Calculated properties

A substitutional Ru impurity at the C site (RuC) in CNb (Fm-3m) was studied in PBEsol on r2SCAN geometries (remark: not checked against measurements; the ideal crystal is unstable in this method), where its E_sol(Ru), μ_Ru = E_bulk(Ru), μC = E(diamond) equals 4.95 eV.
An Ag interstitial defect (Ag_{i}) in B2Ti (P6/mmm) was studied in RPBE on r2SCAN geometries (remark: not checked against measurements; may not be converged with the cell's size; it pushes an atom of B off its site), where its Ag defect formation energy (reference: elemental bulk Ag) equals 11.59 eV.
Within PBEsol on r2SCAN geometries, a substitutional Ru impurity at the Ti site (RuTi) in Si3Ti5 (P63/mcm) (the lowest of the inequivalent sites) (remark: not checked against measurements) is found to have a heat of solution of ruthenium (references: bulk Ru and bulk Ti) of -0.03 eV.
Ag on N's site in TiAlN2 (I41/amd) (an ordered alloy) was studied in optB86b-vdW on r2SCAN geometries (remark: not checked against measurements), where its solution energy of Ag relative to bulk Ag and N2 equals 10.32 eV.